hexagonal Cu6WTa in P-6m2, hexagonal was studied in EAM (force field), where its volume equals 12 Å³/atom.